Calculated properties

OH-terminated amorphous HfO2 (6.7 OH nm⁻²), reaction O-[C4H12NSi]* + Hf(MeCp)2Me2 → O-Hf(MeCp)2Me* + [C4H12NSi]Me (Hf(MeCp)2Me2 = dimethylbis(methylcyclopentadienyl)hafnium) at a full inhibitor layer of bis(dimethylamino)dimethylsilane (bound by SiMe2(NMe2)2 + H* → SiC4H12N* + C2H7N; 1.7 per nm²), 1.19 nm² cell, gas at 10 Pa; transition-state theory on ωB97M-V//r2SCAN+rVV10 (remark: not checked against measurements; crowded by its periodic images; from a constrained structure, not a true saddle; one patch of a glass that a learned potential made; other bonds change too; with estimated vibrations); log10 of the rate constant of the reaction from the adsorbed state in s⁻¹ (250 °C): -24.3
CH3C(C)C(CH3)O_ads on ruthenium (0001); r2SCAN+rVV10//rev-vdW-DF2 (remark: the same calculation in rev-vdW-DF2 missed its lab check); formation energy (against CH4(g), H2O(g) and H2(g)): 3.84 eV
added oxygen atom in amorphous Ta50Si20N30, in one cell, at the highest saddle of the easiest endless path, with nearby atoms Ta 1.96, Ta 1.96, Ta 1.97 Å away; r2SCAN (remark: a learned potential made the glass); Bader charge of O: -1.24 e; rough partial volume of O: 10.6 Å³; largest displacement of a host atom (one of Ta): 0.32 Å
the reaction CH2NH2* → CH2NH* + H* on Si-terminated tetragonal WSi2(112); r2SCAN+rVV10//rev-vdW-DF2 (remark: not checked against measurements); reaction energy (each species adsorbed separately): -0.40 eV
α-quartz SiO2, V_O–V_Si pair, net spin 1 μB at charge -1 and 0 μB at charge -2; HSE06 (remark: it has rearranged away from the named sites; such values missed their lab check); emission width at 0 K (electron capture at charge -1): 0.67 eV
tetragonal perovskite BaTiO3, Rh_Ti; HSE06 (remark: the perfect host is probably unstable at 0 K; a charge may not be stable; the carriers may be the host's own); highest stable charge: 3 e
the gas-phase dissociative ionization e⁻ + YCl2 → YCl + Cl⁺ + 2 e⁻; CCSD(T)//ωB97X-D3(BJ) (remark: not checked against measurements); thermochemical threshold energy at 0 K: 17.69 eV
a-InGaZnO (In:Ga:Zn = 2:3:1), O atom (bonded to 1 In, 2 Ga and 1 Zn at 1.84 to 2.25 Å), defect-free, quenched sample 2; r2SCAN with semicore states (remark: such values missed their lab check; a learned potential made the glass); quadrupole coupling C_Q of ¹⁷O: 3.00 MHz
bare RuAl(110), F atom (bonded to B, and to Ru of the surface; one of 2 alike) of intact adsorbed BF3, coverage 1.00 per nm²; PBEsol ΔSCF on r2SCAN+rVV10 geometries (remark: not checked against measurements); core-level F 1s binding-energy shift (relative to F bonded to B in gaseous BF3, after adding the adsorbate-free surface's work function): -4.20 eV
a-InGaZnO (In:Ga:Zn = 1:1:2), O atom (bonded to 1 In and 3 Zn; 3.17 Å from the defect) at interstitial H (charge -1; as H on metal; nearest metals Zn at 1.7 Å, In at 1.9 Å, Zn at 2.7 Å, Ga at 2.9 Å and Zn at 3.4 Å); LAK on r2SCAN geometries (remark: such values missed their lab check; a learned potential made the glass; usually not the lowest form at this charge; includes a lasting rearrangement of the glass); quadrupole coupling C_Q of ¹⁷O: 3.77 MHz
TeF + O⁺ + 2e⁻ channel in the electron ionization of gas-phase TeOF; CCSD(T)//ωB97X-D3(BJ) (remark: not checked against measurements); thermochemical threshold energy at 0 K: 17.43 eV
V_O near the a-HfO2/a-InGa3Zn2O8 interface, 2.6 Å into the amorphous InGa3Zn2O8 from interface 2, at a site bonded to 1 Ga + 1 In + 1 Zn; HISS (remark: one site in one model; not converged with the cell's size; a lower structure may be missing; the same calculation in HSE06 missed its lab check); effective correlation energy U (charge +1): -1.44 eV